{"compound": "ordered In0.25Ga0.75", "system": "(100)-oriented film, about 8 Å thick ({110} on the underlying tetragonal axes)", "method": "r²SCAN", "E_vac − EF [eV]": 4.26}
{"compound": "MnCo8", "space_group": "I4/mmm", "system": "(001) surface, 6.9 Å film", "method": "GGA-PBEsol", "E_vac − EF [eV]": 4.67}
{"compound": "Ti2TaMo3", "space_group": "P4mm", "system": "(110) surface, 6.7 Å film", "method": "HSE", "E_vac − EF [eV]": 4.67}
{"compound": "YIr4Ga6", "system": "(001)-oriented film, about 9 Å thick (on the ordered crystal's own axes), with Al for the outermost Ga", "method": "HSE", "E_vac − EF [eV]": 4.41}